First-principles data

According to PBEsol, HfNi$_2$Si$_2$ (No. 69) has an average DOS within approximately ±0.4 eV of the Fermi level of 0.552 states/eV per atom, a G$_{VRH}$ of 86.19 GPa, a Hill-averaged Young's modulus of 224.9 GPa, a max. Γ phonon freq. (computed cell) of 521.6 cm-1, an isotropic Poisson ratio (VRH) of 0.304 and an isotropic aggregate V$_P$ of 5.888 km/s.
According to r²SCAN+D3(BJ), 1T-NbSe2 (P-3m1) has an average DOS within approximately ±0.4 eV of the Fermi level of 0.539 states/eV per atom.
According to r2SCAN, PdRu$_7$Si$_4$ (No. 121) (in the unit cell of PdPt$_7$Si$_4$) has an average DOS within approximately ±0.4 eV of the Fermi level of 1.133 states/eV per atom.
At the r2SCAN level, Cu$_3$ZnO$_4$ (No. 215) shows an average DOS within approximately ±0.4 eV of the Fermi level of 0.929 states/eV per atom, a G$_{VRH}$ of 22.42 GPa, a Hill-averaged Young's modulus of 64.15 GPa, a C$_{11}$ of 165.8 GPa, a C$_{12}$ of 148.8 GPa and a C$_{44}$ of 41.93 GPa.
At the optB88-vdW level, Sr4Sc4In3Ga (I4mm) shows an average DOS within approximately ±0.4 eV of the Fermi level of 0.752 states/eV per atom.
At the PBEsol level, SrNi2SiGe (Fmm2) shows an average DOS within approximately ±0.4 eV of the Fermi level of 0.632 states/eV per atom, a max. Γ phonon freq. (computed cell) of 351.9 cm-1 and an excess enthalpy over a mechanical mixture of I4/mmm SrNi$_2$Si$_2$ and I4/mmm SrNi$_2$Ge$_2$ of -0.352 meV atom⁻¹.
According to LDA, GaB$_2$N$_2$P (No. 156) has an average DOS within approximately ±0.4 eV of the Fermi level of 0.103 states/eV per atom.
At the WC level, LaCo$_3$Al$_2$ (No. 191) shows an average DOS within approximately ±0.4 eV of the Fermi level of 1.114 states/eV per atom, a spin polarization near E$_F$ of -23.11 % and a largest single-site spin moment (m$_{max}$) of 0.252 Bohr magnetons.
At the LDA level, Ba$_3$SrPt$_4$Ni$_4$ (No. 25) shows an average DOS within approximately ±0.4 eV of the Fermi level of 0.622 states/eV per atom.
At the PBEsol level, Mg$_5$CdIr$_4$Ag$_2$ (No. 139) shows an average DOS within approximately ±0.4 eV of the Fermi level of 0.394 states/eV per atom, a max. Γ phonon freq. (computed cell) of 342.4 cm-1 and an excess enthalpy over a mechanical mixture of P4/mmm Mg$_3$Ir$_2$Ag and P4/mmm Cd$_3$Ir$_2$Ag of 12.71 meV atom⁻¹.
At the HISS level, MgZr$_2$In (No. 65) shows an average DOS within approximately ±0.4 eV of the Fermi level of 0.640 states/eV per atom.
At the r2SCAN level, Pd$_6$FeCoAg$_4$ (No. 139) (remark: not the ground state) shows an average DOS within approximately ±0.4 eV of the Fermi level of 0.489 states/eV per atom, a spin polarization near E$_F$ of -38.70 %, a max. Γ phonon freq. (computed cell) of 243.1 cm-1, a largest single-site spin moment (m$_{max}$) of 3.483 Bohr magnetons and an excess enthalpy over a mechanical mixture of P4/mmm Pd$_3$FeAg$_2$ and P4/mmm Pd$_3$CoAg$_2$ of -12.14 meV atom⁻¹.
At the r²SCAN+D3(BJ)-ATM level, Sc2BiTe (C2/m) shows an average DOS within approximately ±0.4 eV of the Fermi level of 0.578 states/eV per atom.
At the HSEsol level, PtAu (No. 129) (superlattice, 4/4 stacking) shows an average DOS within approximately ±0.4 eV of the Fermi level of 0.607 states/eV per atom.
According to r²SCAN+D3(BJ)-ATM, Sr6Ag3Al2Sn (C2) has an average DOS within approximately ±0.4 eV of the Fermi level of 0.718 states/eV per atom and an excess enthalpy over a mechanical mixture of Amm2 Sr$_2$AgAl and Amm2 Sr$_2$AgSn of -0.363 meV atom⁻¹.
At the optB88-vdW level, Ca$_3$LaFe$_4$C$_4$ (No. 107) (-1.5% equibiaxial strain in (100)) shows an average DOS within approximately ±0.4 eV of the Fermi level of 0.787 states/eV per atom.
According to PBEsol, Ag4BC (P4/mmm) has an average DOS within approximately ±0.4 eV of the Fermi level of 0.467 states/eV per atom.
According to PBEsol, Cu$_2$SiO$_4$ (No. 122) (+1.6% equibiaxial strain in (001), other strain components zero) has an average DOS within approximately ±0.4 eV of the Fermi level of 0.849 states/eV per atom, a spin polarization near E$_F$ of -28.98 % and a largest single-site spin moment (m$_{max}$) of 0.397 Bohr magnetons.
At the r²SCAN+D3(BJ) level, VSSe (No. 156) (in the unit cell of HfSSe) shows an average DOS within approximately ±0.4 eV of the Fermi level of 0.494 states/eV per atom, a spin polarization near E$_F$ of 53.93 % and a largest single-site spin moment (m$_{max}$) of 1.436 Bohr magnetons.
According to PBEsol, Au$_3$Sn$_6$BiSb$_2$ (No. 12) has an average DOS within approximately ±0.4 eV of the Fermi level of 0.473 states/eV per atom, a max. Γ phonon freq. (computed cell) of 129.2 cm-1 and an excess enthalpy over a mechanical mixture of R$\bar{3}$m AuSn$_2$Sb and R$\bar{3}$m AuSn$_2$Bi of 0.808 meV atom⁻¹.
At the r2SCAN level, Cu$_2$HgSnSeSTe$_2$ (No. 1) shows an average DOS within approximately ±0.4 eV of the Fermi level of 0.111 states/eV per atom, a max. Γ phonon freq. (computed cell) of 295.4 cm-1 and an excess enthalpy over a mechanical mixture of C2 Cu$_2$HgSnSe$_2$Te$_2$ and C2 Cu$_2$HgSnS$_2$Te$_2$ of 0.381 meV atom⁻¹.
According to vdW-DF2, SrYGa$_4$ (No. 216) has an average DOS within approximately ±0.4 eV of the Fermi level of 0.581 states/eV per atom.
As measured, unstrained MnB2 (P6/mmm) has an ordered moment of 2.6 μB (for Mn, 77 K). According to PBEsol+SOC, AlB2-type MnB$_2$ (shear strain of +1.12% between the [0001] and [11$\bar{2}$0] directions) has an average DOS within approximately ±0.4 eV of the Fermi level of 0.268 states/eV per atom, a largest single-site spin moment (m$_{max}$) of 2.378 Bohr magnetons and a magnitude of the largest atomic orbital magnetic moment of 0.003 Bohr magnetons.
According to LDA, Ca$_4$Mn$_4$Sn$_3$Ge (No. 107) (in the unit cell of Sr$_4$Mn$_4$Sn$_3$Ge) has an average DOS within approximately ±0.4 eV of the Fermi level of 0.915 states/eV per atom, a spin polarization near E$_F$ of -19.71 % and a largest single-site spin moment (m$_{max}$) of 3.270 Bohr magnetons.
At the MS1 level, SnPbGeSi (No. 24) shows an average DOS within approximately ±0.4 eV of the Fermi level of 0.109 states/eV per atom.
At the optB88-vdW level, TiIn (No. 51) shows an average DOS within approximately ±0.4 eV of the Fermi level of 1.131 states/eV per atom.
According to SCAN+rVV10, hcp Mg (No. 194) has an average DOS within approximately ±0.4 eV of the Fermi level of 0.350 states/eV per atom.
At the PBEsol level, VCuPd$_2$ (No. 22) shows an average DOS within approximately ±0.4 eV of the Fermi level of 0.876 states/eV per atom, a spin polarization near E$_F$ of 43.96 %, a max. Γ phonon freq. (computed cell) of 253.1 cm-1 and a largest single-site spin moment (m$_{max}$) of 0.970 Bohr magnetons.
At the r2SCAN level, NbIn3 (Fmmm) shows an average DOS within approximately ±0.4 eV of the Fermi level of 0.220 states/eV per atom and a max. Γ phonon freq. (computed cell) of 190.3 cm-1.
At the BEEF-vdW level, Sr$_3$CaPt$_4$Ga$_2$ (No. 5) shows an average DOS within approximately ±0.4 eV of the Fermi level of 0.464 states/eV per atom and an excess enthalpy over a mechanical mixture of Immm Ca$_2$Pt$_2$Ga and Immm Sr$_2$Pt$_2$Ga of 6.872 meV atom⁻¹.
According to PBEsol, V$_2$ReCuAs$_2$ (No. 74) has an average DOS within approximately ±0.4 eV of the Fermi level of 0.538 states/eV per atom and a max. Γ phonon freq. (computed cell) of 331.1 cm-1.
At the vdW-DF2 level, Ba$_2$ScAsS$_6$ (No. 225) shows an average DOS within approximately ±0.4 eV of the Fermi level of 0.904 states/eV per atom.